In2SeS(10-14) (P3m1, trigonal) was studied in r2SCAN+rVV10 (remark: perhaps lowered by a distortion), where its E_surf equals 0.25 J m⁻². The (11-3) surface of Ca2AlTaO6 (P21/c) was studied in r²SCAN, where its E_surf equals 1.60 J m⁻². Within r²SCAN, W4Ta(01-15) (R-3m, rhombohedral) is found to have an E_surf of 3.40 J m⁻². Within r²SCAN, Co2ErSi2(104) (I4/mmm, tetragonal) (no spin) is found to have an E_surf of 2.06 J m⁻². Within r²SCAN, the (010) surface of Hf2ZrAs (Cmcm) is found to have an E_surf of 1.92 J m⁻². Within r²SCAN, the (10-2) surface of Na2AgF4 (P21/c) is found to have an E_surf of 0.28 J m⁻². Within r²SCAN, InGd3Si(201) (Cmmm, orthorhombic) is found to have an E_surf of 1.08 J m⁻². The (011) surface of KNaBi2Ti4O12 (Amm2) was studied in r²SCAN (remark: may be polar), where its E_surf equals 1.82 J m⁻².